Q: What does GFN1-xTB (tight binding) give for SnGe₂Si₂ (space group R3m, #160) (at 1 gigapascals)?
A: The V/N is 24.6 Å³ per atom.

Task: estimate the DFT (r2SCAN) result for Nb₂VN₃ (space group P6̄m2, #187).
Answer: cell parameter a 2.893 Å, unit-cell parameter c 16.79 Å, crystal density 7.609 g cm⁻³ and ⟨dNN⟩ 2.170 Å

Q: What does HSE06@PBE give for HfPtSe4 (space group P2/m)?
A: The calculated E_gap is 0.46 eV.

Task: estimate the DFT (r2SCAN) result for a two-dimensional crystal of TaS₂ (biaxially strained in plane by +4%).
Answer: work function Φ 6.15 eV

Q: What does r2SCAN+D3(BJ) give for L12 La₃In (space group Pm3̄m, #221)?
A: The formation enthalpy is -0.40 eV per atom.

Q: What does DFT (PBE) give for C15 TaV₂?
A: The cell parameter a is 7.132 Å, the crystal density is 10.36 g cm⁻³ and the ⟨dNN⟩ is 2.667 Å.
Experimentally, it has a = 7.16 Å (MgCu2 type, neutron diffraction).

Q: What does DFT (r2SCAN) give for PbSrHf2O6 (space group Pmm2)?
A: The V/N is 14.2 Å³ per atom.

Task: estimate the DFT-LDA result for WMoO₆ (space group P4/mmm, #123).
Answer: V/N 13.5 Å³ per atom

Q: What does DFT (r2SCAN) give for TiTa₂Nb₂Ru₅ (space group P4/mmm, #123) (at 7.5 gigapascals)?
A: The ΔV/V0 is -2.872 %.

Task: estimate the SevenNet-0+D3(BJ) (machine-learned potential) result for AlSe (space group C2/m, #12).
Answer: V/N 25.0 Å³ per atom

Task: estimate the LAK result for Li₂GeMoS₆ (space group R3̄, #148) (remark: doubtful: it includes the strain energy of another functional's geometry).
Answer: formation enthalpy -0.54 eV per atom

Q: What does rSCAN give for HfTiGe₂Si₂ (space group C2, #5) (remark: doubtful: it includes the strain energy of another functional's geometry)?
A: The formation enthalpy is -0.42 eV per atom.